Simulation summary

| formula | symmetry | case | functional | remark | result |
|---|---|---|---|---|---|
| vacant O site with 2 N occupying 2 adjacent O sites, near the amorphous Al₂O₃/amorphous InGaZnO₄ interface | - | d_int = 0.6 Å (in a-Al₂O₃, from interface #1) | DFT (r2SCAN) | one site in one model; a lower structure may be missing; a nearby site is lower; a lower state of another sort isn't counted; the defect moves or rebonds away from this site; includes a wider rearrangement of the stack; not checked against measurements | passivation reaction energy (negative if exothermic) exchanging atoms with N2 molecules and O2 molecules (Fermi level at mid-gap of amorphous InGaZnO4) 9.21 eV |
| Al(Me-amd) adsorbed on Co(0001) | - | Me-amd: N,N'-dimethylacetamidinate | RPBE//rev-vdW-DF2 | the same calculation in rev-vdW-DF2 missed its lab check | formation energy (against Al(s), CH4(g), NH3(g) and H2(g)) 3.65 eV |
| amorphous InGaZnO4 | - | O atom (bonded to 3 In and 1 Zn; 2.71 Å from the defect) at an O vacancy (charge 0; the missing O was bonded to 3 In and 1 Zn; nearest metals In at 1.7 Å, Zn at 1.7 Å, In at 2.3 Å, In at 2.6 Å and Ga at 3.6 Å) | DFT (r2SCAN) | not checked against measurements; a learned potential made the glass; with the core hole its sign may differ | initial-state O 1s binding-energy shift (relative to its element's mean in the defect-free film) 0.36 eV; initial-state O 1s binding-energy shift (relative to the same atom without the defect) 0.24 eV |
| wurtzite ZnO | No. 186 | Si_Zn–V_Zn complex, most stable configuration of each charge state | hybrid DFT (HSE06) | not checked against measurements | transition level above the valence band top at a hydrostatic volume change of -1.5% (+1/0) 0.531 eV; transition level above the valence band top at a hydrostatic volume change of +1.5% (+1/0) 0.605 eV; transition level above the valence band top at -2% biaxial strain in the (001) plane (+1/0) 0.505 eV; transition level above the valence band top at +2% biaxial strain in the (001) plane (+1/0) 0.627 eV; transition level above the valence band top at -1% strain under uniaxial stress along [100] in the most favourable orientation (+1/0) 0.549 eV; transition level above the valence band top at +1% strain under uniaxial stress along [100] in the most favourable orientation (+1/0) 0.567 eV |
| t-phase (P42/nmc) Hf₀.₅Zr₀.₅O₂ with V dopants on 12.5% and compensating vacancies on 3.12% of the cation sublattice | - | relaxed lattice parameters and positions (zero stress), one Zr₁₄Hf₁₃V₄O₆₄ SQS, no configurational averaging | DFT (r2SCAN) | not checked against measurements; the tetragonal cell is distorted, and is tetragonal only on average | shortest edge of the pseudocubic cell 5.057 Å; middle edge of the pseudocubic cell 5.065 Å; longest edge of the pseudocubic cell 5.273 Å |
| the gas-phase reaction CH2CHOH → CH2CO + H2 | - | - | CCSD(T)//PBE0-D3(BJ) | the same calculation in ωB97M-V missed its lab check on main-group barriers | activation enthalpy at 298 K (one step) 356.7 kJ/mol |
| bare W(110) surface | - | reaction [C5H7O2]* + Mo(CO)6 → [C5H7O2]Mo(CO)5* + CO at a full inhibitor layer of acetylacetone (enol) (bound by Hacac → C5H7O2* + ½ H2; 2.7 per nm²), lateral cell area: 1.48 nm² | r²SCAN+rVV10 | - | reacting Mo-O distance at the transition state 2.66 Å; reacting Mo-C distance at the transition state 2.82 Å |
| Si₃₆N₂₂C₂₈H₅₄ model of a-SiCN:H at 39 at% H | - | reaction Si-H + H2O → Si-OH + H2 of one molecule with one Si-H bond, reaction at Si having 1 Si–H, 1 Si–N and 2 Si–C bonds, cleaving a representative 1.49 Å bond to H that is coordinated to 1 Si | r²SCAN on r²SCAN+rVV10 geometries | the same calculation in r2SCAN+rVV10 missed its lab check on reaction energies; the glass is a bond-switching model | reaction energy (from the free gas and the empty glass, with the by-product removed to the gas, negative if favourable) -0.89 eV |
| gaseous Ga(C3H9As)I3 (C3H9As has SMILES C[As](C)C) | - | from the crystal with space group P-1 | rev-vdW-DF2 | - | dipole moment 7.33 D; lowest harmonic wavenumber 24 cm-1; mean Ga-I bond length 2.545 Å; mean Ga-As bond length 2.503 Å |
| a-In–Ga–Zn–O with cation ratio In:Ga:Zn = 10:1:1 | - | O atom (bonded to 3 In; 3.82 Å from the defect) at an O vacancy holding two H (charge +2; as one H on metal and a hydroxyl; the missing O was bonded to 3 In and 1 Zn; nearest metals In at 1.9 Å, In at 2.3 Å, Zn at 2.6 Å, In at 2.8 Å and In at 3.4 Å) | LAK on r²SCAN geometries | such values missed their lab check; a learned potential made the glass; the sign means little, as η is near 1 | quadrupole coupling C_Q of ¹⁷O -4.10 MHz |
| amorphous Al3O3N | - | reaction Al-N + H2O → Al-OH + H-N of one molecule with one Al-N bond, at one 1.82 Å bond picked as typical, with the attacked Al bonded to 2 O and 2 N, and the leaving N to 4 Al at angles of 106°, 115° and 127° to the bond | r²SCAN+rVV10 | a learned potential made the glass; other bonds change too | zero-point correction to the energy of the molecule beside the bond before it reacts (relative to the free gas and the empty glass) 0.13 eV |
| diamond (C) | - | La_C defect, +1 charge state, 1 × 10²⁰ defects per cm³, at 300 K within the relaxation time approximation, excluding scattering by free carriers | HSE06 (partly with r²SCAN force constants) + T-matrix and Boltzmann transport | the same calculation in r2SCAN missed its lab check on dopants that give free carriers; from a small supercell, whose images affect the defect strongly | phonon frequency (below which 50% of the heat is carried) 12 THz; phonon mean free path (below which 50% of the heat is carried) 120 nm |
| Ir(111)-(2×2) with 0.25 ML of O in fcc sites | - | surface Ir atom (bonded to O and 9 Ir, and to Zn of the adsorbate; 1.2 Å below the adsorbate-free surface's top heavy atom; one of 3 alike) beside reacted ZnMe2 (split into CH3Zn (on Ir) and CH3 (on Ir)), adsorbed at an areal density of 0.98/nm² | PBEsol ΔSCF on r²SCAN+rVV10 geometries | its lab check passed, but had no case like this; other products may be lower | core-level Ir 4f7/2 binding energy (from the Fermi level, calibrated to one measured line) 60.65 eV; core-level Ir 4f7/2 binding-energy shift (relative to the substrate's own line) -0.15 eV |
| bare Ru(0001) surface | - | WF6 adsorbed, lateral cell area: 1.01 nm² | r²SCAN+rVV10 | - | molecular adsorption energy (negative if bound) -1.29 eV |
| solid HgI2 | - | molecular crystal, space group Cmc21, 2 formula units per primitive cell | rev-vdW-DF2 | this method missed its lab check on differences between like compounds; melting and decomposition are ignored; this functional's sublimation energies depend on the pseudopotentials | log10 of the vapor pressure in Pa (25 °C) -1.9; log10 of the vapor pressure in Pa (100 °C) 1.0; log10 of the vapor pressure in Pa (150 °C) 2.4; log10 of the vapor pressure in Pa (200 °C) 3.5; sublimation temperature at a vapor pressure of 1 Torr 412 K |
| Si2N2O | Cmc21 | vacancy of O next to a vacancy of O, charge 0, atom: N with 3 Si at 1.74 to 1.76 Å, 2.6 Å from the defect | DFT (r2SCAN) | the vacancy's electrons may be shared out unevenly | Bader charge of N (ground state) -2.29 e; change in the Bader charge of N (from the perfect crystal) 0.02 e |
| hydrogen-terminated silicon (111) with one hydrogen atom on each outermost silicon atom | - | adsorbed product of the step Si-H* + HfCl4 → Si-HfCl3* + HCl, adsorbed at an areal density of 0.87/nm² | r²SCAN on r²SCAN+rVV10 geometries | the product may have lower forms | shift of the vacuum level by the adsorbate (relative to the adsorbate-free surface) 0.02 eV |
| unsupported 4-cation-layer slab model of the rutile (P42/mnm) TiO₂ (110) surface | - | ε∥ = +2% (biaxial), no surface passivation | r²SCAN on r²SCAN+rVV10 geometries | not checked against measurements | surface energy (mean of both faces, relative to the equally strained crystal) 0.6 J/m²; magnitude of the difference between its faces' vacuum levels 0.00 eV |
| silanol-terminated SiO₂(101) in the α-cristobalite structure, αOH = 4.9 OH/nm² (single silanols only) | - | reaction O-HfI3* + H2O → O-HfI2(OH)* + HI (co-reactant's ligand exchange; following O-H* + HfI4 → O-HfI3* + HI; the grafted Hf is bonded to one O and one OH of the surface), 1.63 nm² slab cell | transition-state theory on r²SCAN+rVV10 | this method missed its lab check on barriers; the products lie above the transition state | log10 of the rate of crossing the barrier in s⁻¹ (from the gas at 1 Torr, per free site, 300 °C) 4.2; log10 of the rate of crossing the barrier in s⁻¹ (from the gas at 1 Torr, per free site, 400 °C) 4.0; log10 of the rate constant of crossing the barrier in s⁻¹ (from the adsorbed state, 100 °C) 1.3; log10 of the rate constant of crossing the barrier in s⁻¹ (from the adsorbed state, 200 °C) 3.8; log10 of the rate constant of crossing the barrier in s⁻¹ (from the adsorbed state, 300 °C) 5.4; log10 of the rate constant of crossing the barrier in s⁻¹ (from the adsorbed state, 400 °C) 6.6 |
| Si(nPr)(OMe)3 adsorbed on bare RuO2(110) | - | coverage 0.85 per nm², intact | r²SCAN+rVV10 | the slab's magnetism is unchecked; the slab's magnetism is probably much exaggerated | shortest bond from adsorbate O to surface Ru 2.17 Å; largest change in Si-O bond length on adsorption 0.056 Å; largest change in C-O bond length on adsorption 0.037 Å; largest change in Si-C bond length on adsorption -0.015 Å |
| CsCl-type RuSi(110) capped with a thin melt-quenched SiO₂ layer | - | 37 atoms/nm² layer, averaged over 2 samples, 96 Å² surface cell | DFT (r2SCAN) | a learned potential made the layer | mean Ru-Si bond length between added atoms and the substrate 2.54 Å; mean Si-O bond length between added atoms and the substrate 1.68 Å |
| amorphous In-Zn mixed oxide with a molar In-to-Zn ratio of 1:1 | - | O atom (neighbours Zn at 1.91 Å (which has 3 O), In at 2.24 Å (6 O), In at 2.26 Å (5 O), In at 2.43 Å (4 O); 2.39 Å from the defect) at an O vacancy (charge +1; the missing O was bonded to 1 In and 2 Zn; nearest metals Zn at 1.8 Å, In at 2.0 Å, Zn at 2.3 Å, Zn at 3.4 Å and Zn at 3.5 Å) | LAK on r²SCAN geometries | not checked against measurements; a learned potential made the glass; this form is never the stable one in HSE06 | isotropic ¹⁷O hyperfine coupling -51.8 MHz; principal ¹⁷O hyperfine value (smallest in size) -40.9 MHz; principal ¹⁷O hyperfine value (middle in size) -41.1 MHz; principal ¹⁷O hyperfine value (largest in size) -73.5 MHz |
| reaction N2* → 2 N* on Ni/Si-terminated NiSi(010) (axes b < a < c) | - | - | rev-vdW-DF2 | this method missed its lab check; a much lower path may exist | activation barrier from the adsorbed reactant 1.57 eV; energy of the transition state relative to the gas-phase reactant 1.22 eV |
| Al₂Ti | No. 65 | off-center Cl_Ti, with b the longer of the a and b axes | DFT-PBEsol | not checked against measurements | formation energy relative to that of Cl's most stable site (extreme Al-rich limit, where a native defect costs no energy) 0.00 eV; formation energy relative to that of Cl's most stable site (extreme Ti-rich limit, where a native defect costs no energy) 0.53 eV; formation energy relative to that of Cl's most stable site (chemical potentials midway between their two extremes) 0.00 eV |